{"formula": "La₂Pt₃Sn", "sg": "P6₃/mmc", "xc": "HSE12", "D(E) averaged from about 0.4 eV below to about 0.4 eV above EF [states/eV per atom]": 0.478}
{"formula": "Zr₄Sn", "sg": "Imma", "case": "Y substitutional on Zr (11-fold site), with 6.25% yttrium", "xc": "TM", "D(E) averaged from about 0.4 eV below to about 0.4 eV above EF [states/eV per atom]": 1.141}
{"formula": "cubic V₃Si", "case": "Pb substitutional on Si, with 12.5% lead", "xc": "PBEsol", "D(E) averaged from about 0.4 eV below to about 0.4 eV above EF [states/eV per atom]": 1.166}
{"formula": "Ti₂Ir₆B", "sg": "Fm3̄m", "case": "Nb substitutional on Ti, 1 in every 8 substituted", "xc": "PBEsol", "D(E) averaged from about 0.4 eV below to about 0.4 eV above EF [states/eV per atom]": 0.411}
{"formula": "YNi11Si", "sg": "C2/m", "case": "neutral Ni vacancy (next to 8 Ni and 2 Si), 26-atom cell", "xc": "r2SCAN", "D(E) averaged from about 0.4 eV below to about 0.4 eV above EF [states/eV per atom]": 0.968, "electron spin polarization in an energy window around EF [%]": -54.97, "total spin magnetic moment of the cell [μB]": 10.13, "maximum local spin moment [μB]": 0.683}
{"formula": "AuCu2Mg", "sg": "F222", "xc": "PBEsol", "D(E) averaged from about 0.4 eV below to about 0.4 eV above EF [states/eV per atom]": 0.301, "G_Hill [GPa]": 38.45, "Young's modulus (Voigt–Reuss–Hill average) [GPa]": 104.5, "Poisson's ratio from the Hill-averaged bulk and shear moduli": 0.359, "speed of sound (longitudinal, polycrystalline) [km s⁻¹]": 4.138, "transverse wave speed cT in a polycrystalline solid [km s⁻¹]": 1.941}
{"formula": "LuPt₂Si₂", "sg": "P4/nmm", "xc": "N12", "D(E) averaged from about 0.4 eV below to about 0.4 eV above EF [states/eV per atom]": 0.440}
{"formula": "RuPt₂Ni₂Al₅", "sg": "P4mm", "case": "Sn substitutional on Al (site 2 of 5), with 20% tin", "xc": "WC", "D(E) averaged from about 0.4 eV below to about 0.4 eV above EF [states/eV per atom]": 0.409}
{"formula": "Sr3Rh2Zn", "sg": "R-3c", "case": "Ca substituting for Sr, 1 in 12", "xc": "PBEsol", "D(E) averaged from about 0.4 eV below to about 0.4 eV above EF [states/eV per atom]": 0.450}
{"formula": "TaIrCu₄", "sg": "F4̄3m", "xc": "LAK", "D(E) averaged from about 0.4 eV below to about 0.4 eV above EF [states/eV per atom]": 0.304}
{"formula": "Magnéli phase Ti6O11", "sg": "P-1", "case": "P substituting for O (site 1 of 11), 1 in 22", "xc": "OFR2", "D(E) averaged from about 0.4 eV below to about 0.4 eV above EF [states/eV per atom]": 0.431, "electron spin polarization in an energy window around EF [%]": 30.36, "total spin magnetic moment of the cell [μB]": 2.702, "maximum local spin moment [μB]": 0.534}
{"formula": "Ca4AuAg2", "sg": "R-3m", "case": "Pt substituting for Ag, 1 in 8", "xc": "r2SCAN+D3(BJ)-ATM+SOC", "D(E) averaged from about 0.4 eV below to about 0.4 eV above EF [states/eV per atom]": 0.619}
{"formula": "Zr₃Ti₄N₇", "sg": "R3̄m", "xc": "HSE03", "D(E) averaged from about 0.4 eV below to about 0.4 eV above EF [states/eV per atom]": 0.325}
{"formula": "TaSi₃C₄", "sg": "Amm2", "xc": "vdW-DF-cx", "D(E) averaged from about 0.4 eV below to about 0.4 eV above EF [states/eV per atom]": 0.271}
{"formula": "La₂Ag₃Cu₂", "sg": "C2/m", "case": "In substitutional on Ag (11-fold site), 1 in every 12 substituted", "xc": "HSE06", "D(E) averaged from about 0.4 eV below to about 0.4 eV above EF [states/eV per atom]": 0.482}
{"formula": "Ba₂AgIn₃Sn₄", "sg": "P4̄m2", "xc": "optB88-vdW", "D(E) averaged from about 0.4 eV below to about 0.4 eV above EF [states/eV per atom]": 0.384}
{"formula": "ScAgZn2", "sg": "Fm-3m", "case": "neutral Ag vacancy, 32-atom cell", "xc": "HSE06", "D(E) averaged from about 0.4 eV below to about 0.4 eV above EF [states/eV per atom]": 0.353}
{"formula": "Co₅Pt₂Ni", "sg": "R3m", "xc": "PBEsol", "D(E) averaged from about 0.4 eV below to about 0.4 eV above EF [states/eV per atom]": 1.168, "electron spin polarization in an energy window around EF [%]": -59.78, "maximum local spin moment [μB]": 1.829}
{"formula": "TaMo", "sg": "P4/nmm", "xc": "HSE06", "D(E) averaged from about 0.4 eV below to about 0.4 eV above EF [states/eV per atom]": 0.599}
{"formula": "Ti2MnPt2PdAl2", "sg": "P-4m2", "case": "neutral Pt vacancy (next to 4 Al, 4 Pd and 4 Ti), 32-atom cell", "xc": "GAM", "D(E) averaged from about 0.4 eV below to about 0.4 eV above EF [states/eV per atom]": 0.553}
{"formula": "IrGaO₄", "sg": "I4₁md", "xc": "HSE06", "D(E) averaged from about 0.4 eV below to about 0.4 eV above EF [states/eV per atom]": 0.171}
{"formula": "Ba4MgAg2", "sg": "P63/mmc", "xc": "r2SCAN+D3(BJ)-ATM", "D(E) averaged from about 0.4 eV below to about 0.4 eV above EF [states/eV per atom]": 0.898}
{"formula": "TiIrCoSi", "sg": "F-43m", "case": "Mg substituting for Ti, 25% Mg", "xc": "PBEsol", "remark": "not the ground state", "D(E) averaged from about 0.4 eV below to about 0.4 eV above EF [states/eV per atom]": 0.470, "electron spin polarization in an energy window around EF [%]": 20.59, "total spin magnetic moment of the cell [μB]": 5.994, "maximum local spin moment [μB]": 1.177}
{"formula": "CrRh₂Sn", "sg": "I4/mmm", "case": "neutral Sn monovacancy, 32 atoms/cell", "xc": "r2SCAN", "remark": "doubtful: the average over energy may be far from the value at the Fermi level itself, and can even change the other way", "D(E) averaged from about 0.4 eV below to about 0.4 eV above EF [states/eV per atom]": 0.637}